Computed values

intergranular diffusion of Te along the Σ5 (210)[001] symmetrical tilt boundary in fcc Ag; RPBE (remark: the same calculation in r2SCAN missed its lab check; may depend on the cell's width); Ea along [001], with any defect formation energy included 0.50 eV; minimum activation energy over directions, referenced to bulk diffusion -0.48 eV; segregation-corrected activation energy difference, Qgb + E_seg − Q_bulk (easiest direction) -0.95 eV
Cu self-diffusion along the Σ5 (001) twist grain boundary in fcc Cu; DFT (r2SCAN) (remark: this method missed its lab check); Ea along [310], with any defect formation energy included 0.81 eV; Ea along [-130], with any defect formation energy included 0.83 eV; minimum activation energy over directions, referenced to bulk diffusion -1.15 eV